| crystal | case | functional | remark | net Nb growth per cycle (400 °C) [atoms/nm²] | net Si growth per cycle (400 °C) [atoms/nm²] |
|---|---|---|---|---|---|
| thermal ALD of NbSi₂ on Si-terminated NbSi₂(101̄2) using Nb(N(CH₃)₂)5 followed by SiH₂I₂ | doses: 10 Pa for 2 s then 100 Pa for 10 s, with 5 s purges | a mean-field microkinetic model on optB88-vdW//rev-vdW-DF2 (worse than guessing on published processes) | this model missed its lab check; growth from the precursor alone may be false; the model has no sink for the precursor's carbon, so any that stays limits growth; some by-products' volatility is assumed; saturation is unsure, as dense layers rebuild the surface; self-limited growth, with solid SiC favoured; the precursor alone deposits more if its residues can form a compound | 0.65 | 1.3 |